First-principles data

compound	space group	functional	remark	formation energy referenced to the P4/mmm phases of RuFe$_{2}$Ni and IrFe$_{2}$Ni [meV per atom]
Ir2RuFe6Ni3	Cmmm	PBEsol	doubtful: the cell and its end members may not have kept one structure	-2.496